Computed values

Nd2Ga2Ge (Cmcm) was studied in r²SCAN, where its crystallographic density Dx equals 7.09 g cm⁻³, its energy above the convex hull of competing phases equals -1 meV/atom and its total density of states (TDOS) at EF equals 0.38 per eV per atom. Within Meep, on r2SCAN, MnPt (platinum manganese) (P4/mmm) is found to have a WGP extinction ratio at 248 nm of 21.9 dB and a TM transmittance of the wire-grid polarizer at 248 nm of 48 %. Within r2SCAN+rVV10, the (112) surface plane of RhZn6 (C2/c) is found to have an electron work function of 4.44 eV. N2WY (Pnma) was studied in Boltzmann equation in r2SCAN, where its relative coherence contribution to the lattice thermal conductivity at room temperature (BTE, r2SCAN) equals 0.84 % and its mean relative phonon linewidth at room temperature (r2SCAN) equals 0.5 %.